[r2SCAN+rVV10] AgPt2Se3 (P-3m1): total magnetic moment per atom = 0.00 μB/atom
[HSE] MgSb2Se4 (Cmc21): calculated energy gap = 1.64 eV